Computed values

HSE06 on r2SCAN geometries predicts that an O atom (bonded to 2 In and 2 Ga at 1.84 to 2.64 Å) in In-Ga-O in the amorphous phase (In:Ga at. ratio 1:5) (defect-free, quenched sample 2) (remark: such values missed their lab check; a learned potential made the glass; the sign means little, as η is near 1) has a C_Q(¹⁷O) of -3.07 MHz.

HSE06 on r2SCAN geometries gives an O atom (bonded to 1 Ga and 2 Zn; 2.60 Å from the defect) at an O vacancy holding two H (charge 0; as two H on metals; the missing O was bonded to 2 In and 2 Zn; nearest metals Zn at 1.8 Å, In at 2.2 Å, In at 2.4 Å, Zn at 3.0 Å and Ga at 3.4 Å) in amorphous 1:1:2 indium-gallium-zinc oxide (remark: such values missed their lab check; a learned potential made the glass; the sign means little, as η is near 1) a C_Q(¹⁷O) of 3.63 MHz.

DFT (r2SCAN) gives an O atom (bonded to 3 Ga at 1.88 to 1.91 Å) in amorphous InGaZnO4 (cooled at 270 K/ps) (defect-free, quenched sample 2) (remark: such values missed their lab check; a learned potential made the glass) a C_Q(¹⁷O) of 5.25 MHz and an asymmetry parameter η of the electric field gradient tensor of 0.46.

HSE06 on r2SCAN geometries gives an O atom (bonded to 3 Ga at 1.84 to 1.94 Å) (the higher in coupling of 2 such) in amorphous Ga2O3 (defect-free, quenched sample 4) (remark: such values missed their lab check; a learned potential made the glass) a C_Q(¹⁷O) of 5.90 MHz.

LAK on r2SCAN geometries gives an O atom (bonded to 2 In and 1 Zn; 3.91 Å from the defect) at an O vacancy (charge 0; the missing O was bonded to 1 In, 1 Ga and 1 Zn; nearest metals Zn at 1.7 Å, In at 1.8 Å, Ga at 2.4 Å, Zn at 2.9 Å and In at 3.2 Å) in amorphous 2:1:2 indium-gallium-zinc oxide (remark: such values missed their lab check; a learned potential made the glass) a C_Q(¹⁷O) of 2.14 MHz.

DFT (r2SCAN) gives an O atom (bonded to 2 Ga and 1 Zn; 2.75 Å from the defect) at interstitial H (charge -1; as H on metal; nearest metals In at 1.8 Å, Ga at 2.7 Å, Ga at 2.7 Å, Zn at 2.8 Å and Zn at 2.9 Å) in amorphous 1:3:2 indium-gallium-zinc oxide (remark: such values missed their lab check; a learned potential made the glass; usually not the lowest form at this charge) a C_Q(¹⁷O) of 5.55 MHz and an asymmetry parameter η of the electric field gradient tensor of 0.54.

r2SCAN with semicore states gives an O atom (bonded to 1 In and 2 Zn at 1.91 to 2.11 Å) in amorphous 2:2:1 indium-gallium-zinc oxide (defect-free, quenched sample 3) (remark: such values missed their lab check; a learned potential made the glass) a C_Q(¹⁷O) of 4.86 MHz.

LAK on r2SCAN geometries gives an O atom (bonded to 3 In and 1 Zn; 3.08 Å from the defect) at an O vacancy (charge 0; the missing O was bonded to 3 In and 1 Zn; nearest metals Zn at 1.7 Å, In at 1.8 Å, In at 2.2 Å, In at 2.6 Å and Zn at 3.5 Å) in amorphous In-Ga-Zn oxide (In:Ga:Zn = 2:1:1) (remark: such values missed their lab check; a learned potential made the glass) a C_Q(¹⁷O) of 1.55 MHz.

HSE06 on r2SCAN geometries gives an O atom (bonded to 3 In and 1 Zn; 2.97 Å from the defect) at an O vacancy holding one H (charge +1; as H on metal; the missing O was bonded to 3 In and 1 Zn; nearest metals In at 2.0 Å, In at 2.3 Å, In at 2.5 Å, Zn at 2.6 Å and Zn at 2.6 Å) in In-Zn-O in the amorphous phase (In:Zn at. ratio 1:1) (remark: such values missed their lab check; a learned potential made the glass) a C_Q(¹⁷O) of 1.61 MHz.

LAK on r2SCAN geometries predicts that an O atom (bonded to 1 In, 1 Ga and 2 Zn; 3.45 Å from the defect) at interstitial H (charge +1; as a hydroxyl; nearest metals Ga at 2.5 Å, In at 2.7 Å, Zn at 2.7 Å, In at 2.9 Å and Ga at 2.9 Å) in amorphous 1:2:1 indium-gallium-zinc oxide (remark: such values missed their lab check; a learned potential made the glass) has a C_Q(¹⁷O) of 2.12 MHz.

HSE06 on r2SCAN geometries gives an O atom (bonded to 3 In and 1 Zn; 2.70 Å from the defect) at interstitial H (charge -1; as H on metal; nearest metals Zn at 1.6 Å, Zn at 1.9 Å, Zn at 2.1 Å, Zn at 2.3 Å and Zn at 3.0 Å) in amorphous 2:1:3 indium-gallium-zinc oxide (remark: such values missed their lab check; a learned potential made the glass; usually not the lowest form at this charge) a C_Q(¹⁷O) of 1.83 MHz.

DFT (r2SCAN) predicts that an O atom (bonded to 4 In; 3.86 Å from the defect) at an O vacancy (charge +2; the missing O was bonded to 3 In; nearest metals In at 2.2 Å, In at 2.2 Å, In at 2.7 Å, In at 3.4 Å and In at 3.6 Å) in amorphous 3:1:1 indium-gallium-zinc oxide (remark: such values missed their lab check; a learned potential made the glass; includes a lasting rearrangement of the glass) has a C_Q(¹⁷O) of 1.76 MHz and an asymmetry parameter η of the electric field gradient tensor of 0.12.

HSE06 on r2SCAN geometries predicts that an O atom (bonded to 2 In and 1 Zn; 3.16 Å from the defect) at an O vacancy holding one H (charge -1; as H on metal; the missing O was bonded to 1 In, 1 Ga and 2 Zn; nearest metals Zn at 2.0 Å, In at 2.1 Å, Zn at 2.3 Å, Ga at 2.4 Å and Zn at 2.9 Å) in amorphous In-Ga-Zn oxide (In:Ga:Zn = 5:1:6) (remark: such values missed their lab check; a learned potential made the glass; it may ionize in a larger cell; metals trap two of the electrons, and in HSE06 such forms are almost never as stable as charge +1) has a C_Q(¹⁷O) of 4.28 MHz.

HSE06 on r2SCAN geometries gives an O atom (bonded to 4 In; 3.07 Å from the defect) at an O vacancy holding two H (charge 0; as two H on metals; the missing O was bonded to 4 In; nearest metals In at 2.1 Å, In at 2.2 Å, In at 2.7 Å, In at 3.0 Å and In at 3.5 Å) in In-Zn-O in the amorphous phase (In:Zn at. ratio 2:1) (remark: such values missed their lab check; a learned potential made the glass; the structure isn't a minimum in HSE06) a C_Q(¹⁷O) of -2.47 MHz.

LAK on r2SCAN geometries predicts that an O atom (bonded to 1 In, 1 Ga and 2 Zn; 3.90 Å from the defect) at an O vacancy holding one H (charge +1; as H on metal; the missing O was bonded to 2 In, 1 Ga and 1 Zn; nearest metals Zn at 1.8 Å, In at 2.0 Å, In at 2.1 Å, Ga at 2.8 Å and Ga at 3.5 Å) in amorphous 3:1:2 indium-gallium-zinc oxide (remark: such values missed their lab check; a learned potential made the glass) has a C_Q(¹⁷O) of -2.45 MHz.

HSE06 on r2SCAN geometries predicts that an O atom (bonded to 2 Ga and 1 Zn; 3.05 Å from the defect) at an O vacancy (charge 0; the missing O was bonded to 1 Ga and 3 Zn; nearest metals Zn at 1.5 Å, Ga at 1.7 Å, Zn at 1.8 Å, Zn at 2.5 Å and Ga at 3.3 Å) in Ga-Zn-O in the amorphous phase (Ga:Zn at. ratio 1:1) (remark: such values missed their lab check; a learned potential made the glass) has a C_Q(¹⁷O) of 5.79 MHz.

LAK on r2SCAN geometries gives an O atom (bonded to 2 In and 1 Ga; 3.26 Å from the defect) at an O vacancy (charge 0; the missing O was bonded to 2 In and 1 Ga; nearest metals In at 1.8 Å, In at 2.3 Å, Ga at 2.6 Å, Ga at 3.0 Å and Ga at 3.3 Å) in amorphous 3:2:1 indium-gallium-zinc oxide (remark: such values missed their lab check; a learned potential made the glass; it may ionize in a larger cell) a C_Q(¹⁷O) of 4.33 MHz.

DFT (r2SCAN) gives an O atom (bonded to 1 In and 2 Ga; 3.07 Å from the defect) at interstitial H (charge -1; as a hydroxyl; nearest metals In at 2.7 Å, In at 2.7 Å, In at 2.7 Å, Ga at 2.8 Å and In at 3.2 Å) in In-Ga-O in the amorphous phase (In:Ga at. ratio 3:1) (remark: such values missed their lab check; a learned potential made the glass; metals trap two of the electrons, and in HSE06 such forms are almost never as stable as charge +1; includes a lasting rearrangement of the glass) a C_Q(¹⁷O) of 5.00 MHz and an asymmetry parameter η of the electric field gradient tensor of 0.18.

HSE06 on r2SCAN geometries gives an O atom (bonded to 2 In and 2 Zn; 3.63 Å from the defect) at interstitial H (charge +1; as a hydroxyl; nearest metals Zn at 2.4 Å, In at 2.5 Å, In at 2.6 Å, In at 2.7 Å and In at 2.7 Å) in amorphous In-Ga-Zn oxide (In:Ga:Zn = 4:1:1) (remark: such values missed their lab check; a learned potential made the glass) a C_Q(¹⁷O) of 2.25 MHz.

LAK on r2SCAN geometries predicts that an O atom (bonded to 2 In and 1 Ga; to 3 In and 1 Ga without the defect; 3.71 Å from the defect) at interstitial H (charge +1; as a hydroxyl; nearest metals Zn at 2.4 Å, In at 2.5 Å, Zn at 2.6 Å, In at 2.7 Å and Ga at 3.0 Å) in amorphous 4:2:3 indium-gallium-zinc oxide (remark: such values missed their lab check; a learned potential made the glass) has a C_Q(¹⁷O) of 3.52 MHz.

HSE06 on r2SCAN geometries predicts that an O atom (bonded to 2 In, 1 Ga and 1 Zn; 3.18 Å from the defect) at interstitial H (charge -1; as a hydroxyl; nearest metals Ga at 2.3 Å, Zn at 2.4 Å, Zn at 2.7 Å, Zn at 2.8 Å and In at 3.0 Å) in amorphous 1:3:6 indium-gallium-zinc oxide (remark: such values missed their lab check; a learned potential made the glass; metals trap two of the electrons, and in HSE06 such forms are almost never as stable as charge +1) has a C_Q(¹⁷O) of -2.71 MHz.

LAK on r2SCAN geometries predicts that an O atom (bonded to 3 In and 1 Ga; 2.83 Å from the defect) at interstitial H (charge -1; as a hydroxyl; nearest metals In at 2.6 Å, Ga at 2.7 Å, In at 2.7 Å, In at 3.1 Å and Zn at 3.2 Å) in amorphous 10:1:1 indium-gallium-zinc oxide (remark: such values missed their lab check; a learned potential made the glass; metals trap two of the electrons, and in HSE06 such forms are almost never as stable as charge +1; includes a lasting rearrangement of the glass) has a C_Q(¹⁷O) of -2.28 MHz.

DFT (r2SCAN) predicts that an O atom (bonded to 4 Zn; 2.60 Å from the defect) at interstitial H (charge -1; as a hydroxyl; nearest metals Ga at 2.3 Å, Zn at 2.4 Å, Ga at 2.7 Å, Ga at 2.8 Å and Zn at 2.9 Å) in Ga-Zn-O in the amorphous phase (Ga:Zn at. ratio 1:2) (remark: such values missed their lab check; a learned potential made the glass; metals trap two of the electrons, and in HSE06 such forms are almost never as stable as charge +1) has a C_Q(¹⁷O) of 5.25 MHz and an asymmetry parameter η of the electric field gradient tensor of 0.06.

HSE06 on r2SCAN geometries gives an O atom (bonded to 3 In; to 3 In and 1 Zn without the defect; 1.63 Å from the defect) at interstitial H (charge -1; as a hydroxyl; nearest metals Zn at 2.5 Å, In at 2.6 Å, In at 2.8 Å, In at 2.9 Å and In at 2.9 Å) in In-Zn-O in the amorphous phase (In:Zn at. ratio 5:1) (remark: such values missed their lab check; a learned potential made the glass; it may ionize in a larger cell; metals trap two of the electrons, and in HSE06 such forms are almost never as stable as charge +1; includes a lasting rearrangement of the glass) a C_Q(¹⁷O) of 4.64 MHz.